DFT results

Q: What does r²SCAN give for Y2CoNiGa4 (space group Amm2, No. 38)?
A: The electronic density of states at the Fermi level N(E_F) is 0.53 per eV per atom.

Task: estimate the r²SCAN result for Ni2RhZn4 (space group I4/mmm, No. 139).
Answer: electronic density of states at the Fermi level N(E_F) 0.37 per eV per atom

Task: estimate the r²SCAN result for Zr2Ru12Si7 (space group P-6).
Answer: electronic density of states at the Fermi level N(E_F) 0.77 per eV per atom

Q: What does r²SCAN give for W6Mo (space group R-3, No. 148)?
A: The electronic density of states at the Fermi level N(E_F) is 0.40 per eV per atom.

Q: What does r²SCAN give for CaLaZn3 (space group Cmcm, No. 63)?
A: The electronic density of states at the Fermi level N(E_F) is 0.86 per eV per atom.

Task: estimate the r²SCAN result for Mg3PtGa3 (space group C2/m, No. 12).
Answer: electronic density of states at the Fermi level N(E_F) 0.26 per eV per atom

Task: estimate the r²SCAN result for LaPd5Sn2 (space group Immm, No. 71).
Answer: electronic density of states at the Fermi level N(E_F) 0.60 per eV per atom

Q: What does r²SCAN give for Zr4PtN2 (space group Cmcm, No. 63)?
A: The electronic density of states at the Fermi level N(E_F) is 0.48 per eV per atom.

Q: What does r²SCAN give for Ti3NbCo (space group C2/m, No. 12)?
A: The electronic density of states at the Fermi level N(E_F) is 1.00 per eV per atom.

Task: estimate the r²SCAN result for Sc2RuGe (space group P4/mmm, No. 123).
Answer: electronic density of states at the Fermi level N(E_F) 0.31 per eV per atom

Task: estimate the r²SCAN result for Y3Zn7Ga4 (space group C2/m, No. 12).
Answer: electronic density of states at the Fermi level N(E_F) 0.25 per eV per atom

Q: What does r²SCAN give for ordered Hf0.5Zr0.5N (space group R-3m, No. 166)?
A: The electronic density of states at the Fermi level N(E_F) is 0.31 per eV per atom.

Task: estimate the r²SCAN result for Pd14AuTe (space group Amm2).
Answer: electronic density of states at the Fermi level N(E_F) 1.17 per eV per atom

Q: What does r²SCAN give for WRhPt2 (space group I-4m2, No. 119)?
A: The electronic density of states at the Fermi level N(E_F) is 0.68 per eV per atom.

Q: What does r²SCAN give for ordered Sr0.5Ca0.5Ag5 (space group Pmmm, No. 47)?
A: The electronic density of states at the Fermi level N(E_F) is 0.35 per eV per atom.

Task: estimate the r²SCAN result for Hf3Cu4Ga4 (space group Immm, No. 71).
Answer: electronic density of states at the Fermi level N(E_F) 0.29 per eV per atom